In7P2As2Sb3 (Cm, No. 8), Bi substituting for As (site 2 of 2), 1 of 6 replaced | HSEsol | calculated E_LUMO − E_HOMO: 0.113 eV
Nb3Se4 (P63/m, No. 176) | WC | density of states N(E) averaged over approximately E_F ± 0.4 eV: 0.472 states/eV per atom
SrAu4Sn (F-43m, No. 216), neutral Sn on the Au site, 24-atom cell, μ_i = μ_i(pure element) | r²SCAN+D3(BJ)-ATM (remark: doubtful) | energy of formation: 0.35 eV
Y5Ge3O (P63/mcm) | optB86b-vdW | density of states N(E) averaged over approximately E_F ± 0.4 eV: 0.415 states/eV per atom
Mn2Fe3Co2 (C2/m, No. 12) | r²SCAN | ΔE_f: 0.00 eV/atom
monoclinic Y4Al2O9, neutral missing Y atom (site 4 of 4), 60-site supercell | HSE06 | calculated widest gap in the density of states around E_F: 3.490 eV | calculated E_LUMO − E_HOMO: 1.826 eV | total spin moment m_s of the cell: 3 μ_B | maximum spin magnetic moment on a single atom: 0.857 μ_B
Mn3FePt4Ni5 (Cm, No. 8) | PET-OMat-S (machine-learned potential) (remark: not the ground state) | bulk modulus K: 164 GPa
vacancy-ordered double perovskite Rb2ZrCl6 (Fm-3m), neutral Zr vacancy, 36-atom cell, from the pure elements | PBEsol (remark: doubtful: the cell isn't fully relaxed) | energy of formation: 13.95 eV
Ta4Ir (I4/m) | OFR2 | density of states N(E) averaged over approximately E_F ± 0.4 eV: 0.652 states/eV per atom
Ca2Pt3Cu (R-3m, No. 166), Co substituting for Cu, 1 of 4 replaced | HSE06 | energy of substitution: -0.10 eV
Sc6Sb2As3Te (C2/m, No. 12) | r²SCAN | length of lattice vector a: 17.55 Å | unit-cell parameter b: 3.992 Å | unit-cell edge length c: 8.070 Å
Fe7Ni3, (100) slab, slab thickness ca. 13 Å, Miller indices {110} in the underlying cubic lattice, Mn substitution at the outermost Fe positions | PBEsol | avg. NN distance r_NN: 2.441 Å | out-of-plane distance between the outermost atoms: 11.73 Å | shortest interatomic distance between a substituted site and the remainder of the film: 2.497 Å